crystal; symmetry; system; functional; remark; result
Si-N cleavage reaction in silicon nitride wet etching by aqueous OH⁻ (model cluster Si(NH2)F2-NH2); -; 3 additional explicit water molecules, 1 M etchant, associative mechanism; ωB97M-V/SMD//B3LYP-D4; "this method missed its lab check; ωB97M-V's Si-N barriers are far below those from measured etch rates"; "electronic part (gas phase) of the Gibbs activation barrier at 25 °C -57.2 kJ mol⁻¹; ΔΔG‡_solv (continuum model, 25 °C) 39.9 kJ mol⁻¹; zero-point correction to the Gibbs free energy barrier at 25 °C 8.2 kJ mol⁻¹; finite-temperature enthalpy correction to the Gibbs free energy barrier (without ZPVE) at 25 °C -1.2 kJ mol⁻¹; entropy term (-TΔS) of the free energy barrier at 25 °C 52.5 kJ mol⁻¹"
Co/Cu(100) (single adatom, 1.5% biaxial tensile strain); -; -; r²SCAN+rVV10; -; "d(ad–Cu), shortest, most stable site 2.39 Å; Δz from the clean surface's topmost atom, at the most stable binding site 1.54 Å; q_Bader at the most stable adsorption site 0.14 e; unsigned Hirshfeld spin moment of the adatom in its ground-state adsorption site 2.10 μ_B"
Si(100)-(2×1):Cl with Cl–Si–Si–Cl dimers; -; "Hf atom (in HfI3; bonded to 3 I, and to Cl of the surface) of reacted HfI4 (split into ClHfI3 (with Cl from the slab, with no bond to the surface) and I (on Si)), adsorbed at a surface density of 0.85 × 10¹⁴ per cm²"; r²SCAN ΔSCF on r²SCAN+rVV10 geometries; "not checked against measurements; other products may be lower; less sure for a transition metal in a compound"; "hafnium 4f7/2 core-electron binding energy shift (ΔCEBE) from Hf bonded to 4 I in gaseous HfI4 -0.74 eV; initial-state contribution to the hafnium 4f7/2 chemical shift from hafnium with 4 bonded iodine neighbours in HfI4 vapour 0.06 eV; Hf 4f7/2 final-state shift (screening part only) vs. Hf bonded to 4 I in HfI4(g) -0.80 eV"
a 6-atom Ag cluster on monolayer MoS2; -; lowest heaped or upright form; r²SCAN+rVV10; -; "minimum Ag-Ag interatomic distance in the cluster 2.70 Å; nearest-neighbor distance to a surface S atom 2.56 Å; sum of the Bader charges of the cluster atoms 0.54 e; net spin magnetisation of the cluster by Hirshfeld partitioning 0.0 μ_B; binding energy of the cluster to the surface, relative to the free cluster in the same frozen geometry (positive if bound) 2.59 eV"
a-HfO2 slab with 6.7 surface OH per nm²; -; bis(cyclopentadienyl)dimethylhafnium adsorbed, 1.19 nm² of surface per supercell; optB88-vdW//r²SCAN+rVV10; "not checked against measurements; one patch of a glass that a learned potential made"; adsorption energy for molecular (undissociated) adsorption, negative if favorable -1.34 eV
P21/c-phase ZrO2 doped with silicon (3.12% of cations) and containing uncompensated oxygen vacancies (1.56% of oxygen sites); -; cell and ions relaxed to zero stress, single Zr31SiO63 SQS cell; DFT-r2SCAN; not checked against measurements; "mean static dielectric constant at fixed strain 19.5; average ion-clamped dielectric constant ε∞ 4.97; lowest principal static dielectric constant at constant strain 16.3; ε2^S (static, ε1^S ≤ ε2^S ≤ ε3^S, principal values) 20.0; maximum principal value of the clamped static dielectric tensor (constant strain) 22.2"
α-quartz silicon(IV) oxide; P3_221; B-for-Si substitution neighboring a B-for-Si substitution, charge -1, C1 symmetry, local vibrational mode: the 3rd highest of 3, shared by the defect's B and B, in a phonon gap; RPBE at r²SCAN's lattice; "its lab check passed, but had no case like this; may lie within the host's longitudinal optical band"; harm. freq. 826 1/cm
β-Si3N4(0001) with 6.0 F and 6.0 NH per nm²; -; band of the N-H stretch of NH bonded to two Si (9 modes per cell), computational cell 1.5 nm² in area; DFT-PBEsol; not checked against measurements; IIR per cell (E ⊥ surface) 160 km/mol
gas-phase dissociative electron attachment e⁻ + MoO2Cl(OtBu) → MoO2Cl + OtBu⁻; -; -; PBE0-D3(BJ)//ωB97X-D3(BJ); not checked against measurements; 0 K thermochemical threshold energy 2.61 eV
initially bare amorphous InGaZnO4, after adsorbing 1.7 HBr per nm²; -; 1.16 nm² cell; HSE06//r²SCAN+rVV10; "a rebuilt layer, which a real surface needn't reach; one patch of a glass that a learned potential made"; shift of the vacuum level from the unmodified surface, relative to the potential deep in the slab 0.16 eV
substrate-free ZrO2 film 6 cation layers thick, cut parallel to the (100) plane of the monoclinic P21/c crystal; -; 1 HCl(ads) per side per cell, cell area 28 Å²; HSE06 on r²SCAN+rVV10 geometries; "not checked against measurements; sensitive to the arrangement of H; the k-mesh can miss a band edge"; "two-surface average ionization energy (IE) 9.00 eV; electron affinity averaged over both surfaces 4.14 eV; calculated bandgap (counting any surface states) 4.9 eV"
elemental ruthenium; P6_3/mmc; freestanding 2.99-nm-thick (0001)-oriented thin film, 14 atomic layers thick, top surface covered by an ordered nitrogen overlayer at 7.9 atoms nm⁻²; DFT-r2SCAN; this method missed its lab check on elements' work functions; mean work function φ (upper and lower surfaces) 5.41 eV
gaseous GeH3(OH); -; name: hydroxygermane; binary-encounter-Bethe (BEB) theory on Hartree-Fock orbitals with an ωB97M-V threshold; not checked against measurements; "k_ion (Maxwellian electrons, kBT = 2 eV) 9.3e-17 m³/s; k_ion (Maxwellian electrons, kBT = 3 eV) 9.3e-16 m³/s; k_ion (Maxwellian electrons, kBT = 5 eV) 7e-15 m³/s; k_ion (Maxwellian electrons, kBT = 10 eV) 4e-14 m³/s"
aqueous [Zn(C2H2N3)(H2O)5]⁺; -; "octahedral, singlet, ligand bound by 1 ring N; ligand, in any protonation state: 1,2,3-triazole"; ωB97M-V/SMD//B3LYP-D4 with 12 explicit outer waters; -; total IAO charge of the explicit outer hydration shell 0.21 e
polar orthorhombic (Pca21) HfO2 with Ce on 12.5% of the cation sites, with the dopants filling adjacent cation planes in turn, normal to the polar phase's a axis; -; stress-free, Hf28Ce4O64 cell, single domain, axis 1 the long one and 3 along the polarization as counted from fluorite; DFT-HSE06; not checked against measurements; "piezoelectric strain coefficient d33 -2.4 pm/V; piezoelectric strain coefficient d31 -3.9 pm/V; piezoelectric strain coefficient d32 -1.9 pm/V; piezoelectric strain coefficient d15 -3.4 pm/V; piezoelectric strain coefficient d24 5.8 pm/V; substrate-clamped piezoelectric response d33,f along c -4.11 pm/V"
uncovered (110) face of molybdenum; -; "surface Mo atom (bonded to 10 Mo, and to Mo of the adsorbate; 0.1 Å below the adsorbate-free surface's top heavy atom; one of 2 alike) beside the adsorbed product of the step MoCl3* → MoCl2* + Cl* (earlier: MoCl5 dissociates at its bond to Cl, then the fragment gives Cl to the face), adsorbed at a surface density of 0.89 × 10¹⁴ per cm²"; r²SCAN+rVV10; the product may have lower forms; "minimum Mo–Mo bond length 2.61 Å; longest Mo-Mo bond distance 3.25 Å; bond length from surface Mo to adsorbate Mo 2.32 Å"
surface reaction TaI5* + SiCl3* ⟶ TaI4* + SiCl3I* on the Si-terminated TaSi2(10-12) slab; -; -; harmonic transition-state theory on optB88-vdW//rev-vdW-DF2; "the same calculation in rev-vdW-DF2 missed its lab check on barriers; the barrier may be far too high, as the path may not begin at the reactant's lowest pose; only an estimate, as no saddle converged; further bonds break past the saddle"; "log10 of the forward rate constant in s⁻¹ at 200 °C, per site at unit coverages 4.1; log10 of the forward rate constant in s⁻¹ at 300 °C, per site at unit coverages 5.6; log10 of the forward rate constant in s⁻¹ at 400 °C, per site at unit coverages 6.6; log10 of the reverse reaction rate per site in s⁻¹ at unit coverages and 300 °C 5.9"
HfCp(NMe2)3 adsorbed on bare AlN(10-10); -; coverage 0.59 per nm², reacted: split into HfC9H17N2 (on Al and N) and C2H6N (on Al), 1 Hf-N bond opened; HSE06-D3//r²SCAN+rVV10; "not checked against measurements; other products may be lower"; reactive adsorption energy relative to the gas-phase molecule (negative = exothermic) -5.66 eV
gas-phase reaction TaCl4(OSiH3) → TaCl4 + OSiH3; -; -; CCSD(T)//PBE0-D3(BJ); not checked against measurements; enthalpy of bond dissociation at 298 K 460.8 kJ mol⁻¹
amorphous gallium zinc oxide with an atomic Ga:Zn ratio of 1:2; -; "O atom (of a hydroxyl; neighbours Zn at 1.89 Å (which has 4 O), Zn at 2.13 Å (6 O); H at 0.967 Å; 0.97 Å from the defect) at interstitial H (charge -1; as a hydroxyl; nearest metals Ga at 2.3 Å, Zn at 2.3 Å, Zn at 2.4 Å, Zn at 2.6 Å and Zn at 2.7 Å)"; HSE06 ΔSCF on r²SCAN geometries; "a learned potential made the glass; metals trap two of the electrons, and in HSE06 such forms are almost never as stable as charge +1; includes a lasting rearrangement of the glass; without the cell's charged background, about 0.2 eV higher per unit of positive charge"; oxygen 1s core-level binding energy minus its mean value in the film without defects 0.41 eV
gas-phase dissociation ZrCl3(NMe2)⁺ → ZrCl3 + NMe2⁺; -; -; ωB97M-V//ωB97X-D3(BJ); "not checked against measurements; a structure keeps a stray imaginary mode; a ground state's spin is unsure; the ion is taken intact, though it has a lower isomer"; 0 K dissociation energy 4.09 eV
clean (110) facet of W; -; "reaction C6H13S* + H2 → HexSH + H* at a full inhibitor layer of hexanethiol (bound by HexSH → C6H13S* + ½ H2; 6.1 per nm²), 1.48 nm² of surface per supercell"; optB88-vdW//r²SCAN+rVV10; "r2SCAN+rVV10 missed its lab check on layers' densities and losses; the reference surface relaxed to a lower form"; overall energy change of reaction from isolated reactants to isolated products 2.25 eV
Cl substituting for Al at the coincidence interface of NiAl(110) with bcc Ta(110); -; Γ = 1/0.70 atoms/nm², 2:3 interface supercell, twisted by 0°, Ta lattice strained 0.1% and 0.1%; DFT-r2SCAN; "not checked against measurements; an idealized interface, with no sites tried inside the Ta; the conductor would break within itself first"; free-surface segregation energy from a substitutional site in bulk NiAl (negative if bound) (solute on the Ta fracture surface) -5.14 eV
sinoite (disilicon dinitride oxide); -; F-for-O substitution neighboring the H interstitial, charge -1, spin 1/2, about Cs symmetry, nucleus: Si with 1 H at 1.76 Å, 3 N at 1.79 to 1.81 Å, 1 F at 1.90 Å and 1 Si at 2.47 Å, with the most spin, mean of 2 alike; DFT-HSE06; "this charge is never the stable one; the isotropic part lacks core polarization"; "isotropic hyperfine constant a(²⁹Si) -276 MHz; axial spin-dipolar term b of the ²⁹Si A-tensor (A∥ = a_iso + 2b) -23.8 MHz"